First-principles data

Q: What does GGA-PBE give for a (110) slab of rock salt cesium iodide (13.9 Å thick)?
A: The electron affinity (EA) is 1.70 eV.
In the lab, CsI (Pm-3m) shows an electron affinity of 0.1 eV.

Task: estimate the rev-vdW-DF2 result for a two-dimensional crystal of orthorhombic NbWS4 in Pmma (2L).
Answer: electron work function 6.12 eV

Q: What does PET-MAD-S 1.6 (machine-learned potential) give for a (11-20) slab of rhombohedral Cd3Hg2S3Se2 in R3m (8.6 Å thick)?
A: The specific surface energy is 0.31 J m⁻².

Q: What does PBE+D4 give for a neutral Ca monovacancy in rhombohedral Ca2NBr (calcium nitride bromide) in R-3m (+2.25% biaxial strain in the (0001) plane of the ordered structure, 28-atom supercell)?
A: The M_tot per cell is 2 Bohr magnetons and the maximum local spin moment is 0.364 Bohr magnetons.

Task: estimate the r2SCAN meta-GGA result for the (10-10) surface of layered hexagonal AlN in P63/mmc (8.6 Å film).
Answer: VBM depth below vacuum 4.93 eV
When AlN (P63mc) is measured, the ionisation energy is 9.5 eV (air-exposed epitaxial film, unchanged after sputter and anneal, synchrotron ARUPS).

Q: What does GGA-PBE give for a (100) slab of tetragonal ZrGeO4 (zirconium germanate) in I-4m2 (7.7 Å thick)?
A: The mean NN distance is 1.877 Å, the height difference between the highest and lowest nuclei in the film is 6.250 Å and the shortest nearest-neighbor distance is 1.759 Å.

Q: What does LAK give for a C substitutional on N (next to 5 Sc and 1 Y) in tetragonal Y2Sc2InN5 in I4/mmm (20% C doping) (remark: doubtful: the moment doesn't fit the electron count, so bands are partly filled on this k-mesh)?
A: The M_tot per cell is 0.558 Bohr magnetons and the maximum local spin moment is 0.203 Bohr magnetons.

Task: estimate the MACE-MPA-0 (machine-learned potential) result for monoclinic Ta2AsPO10 in C2.
Answer: formation enthalpy -2.48 eV per atom

Q: What does GGA-PBE give for monoclinic Li2GeSeS2 in Cc?
A: The formation enthalpy is -0.86 eV per atom.

Q: What does GGA-PBEsol give for a neutral In antisite on the Ga site in rhombohedral Li3InGa in R3m (supercell size: 35 atoms)?
A: The avg. 1NN radial relaxation around the defect (+ outward, − inward) is 0.039 Å and the greatest distance moved by any host atom is 0.092 Å.

Q: What does PBE+U give for a two-dimensional crystal of monoclinic CdMnCl4 in P2/m (1-layer slab)?
A: The maximum local spin moment is 4.643 Bohr magnetons.

Task: estimate the DFT-LDA result for the (11-20) surface of NaYF4 in R-3m (3.8 Å film).
Answer: VBM depth below vacuum 8.32 eV

Q: What does r2SCAN meta-GGA give for a (010) slab of monoclinic RuIr5 in C2/m (16.2 Å thick)?
A: The electron work function is 4.85 eV.

Q: What does GGA-PBE give for a neutral Al interstitial in YGa4AlN6 in Cm (36-atom cell, from the pure elements)?
A: The energy of formation is 6.09 eV.

Q: What does PET-OMat-S (machine-learned potential) give for trigonal ZrCo6Si4Ge2 in P3m1?
A: The mean atomic volume is 12.4 Å³/atom.

Q: What does revPBE give for rhombohedral NaLiVBiO6 in R3 (remark: doubtful)?
A: The electron band mass is 0.76 mₑ.

Q: What does MACE-MPA-0 (machine-learned potential) give for the (100) surface of Cd2Hg3Se2Te3 in Imm2 (9.0 Å film)?
A: The specific surface energy is 0.11 J m⁻².

Q: What does GGA-PBE give for a (001) slab of monoclinic RbBiO2 in C2/c (10.1 Å thick)?
A: The specific surface energy is 0.25 J m⁻².

Q: What does r2SCAN meta-GGA give for a neutral Si vacancy (next to 1 Ge, 4 Si and 5 W) in W3GeSi5 in Fmm2 (27-atom cell)?
A: The density of states within about 0.4 eV of the Fermi energy is 0.323 states/eV per atom.

Q: What does optB88-vdW give for Ge2SbAuTe5 in P3m1?
A: The density of states within about 0.4 eV of the Fermi energy is 0.516 states/eV per atom.

Task: estimate the GGA-PBE result for F substituting for O (4-fold site) in M'-YTaO4 in P2/c (1 in 16).
Answer: substitution energy E_sub 1.54 eV

Task: estimate the GGA-PBE result for the (100) surface of HfZrAl6 in I4mm (6.0 Å film).
Answer: electron work function 4.47 eV

Task: estimate the GGA-PBE result for a Ca substitutional on Y in tetragonal EuY2Se4 in I-42d (1 out of 8).
Answer: substitution energy E_sub 0.10 eV

Q: What does PBEsol+D3(BJ) give for a (110) slab of B1 magnesium sulfide (3.7 Å thick) (remark: doubtful: it includes the strain energy of another functional's geometry)?
A: The specific surface energy is 1.15 J m⁻².